First-principles data

Crystal	Symmetry	Case	Functional	Result
Ga4Fe6Li	R-3m	-4.5% biaxial strain in the (0001) plane	DFT-PBEsol	magnetization M 0.99 μ_B/atom
TiHfPb2O6	Pmm2	+1% biaxial strain in the (100) plane	DFT-PBEsol	length of lattice vector a 3.986 angstrom; unit-cell parameter b 8.015 angstrom; c 4.221 angstrom; ρ 9.072 g/cc; ⟨dNN⟩ 2.043 angstrom; minimum first-shell distance around Pb 2.494 angstrom